First-principles data

We ran GGA-PBEsol on Al2Ga2NAs3 [Pmm2] and found that its volume per atom is 19.1 Å^3/atom.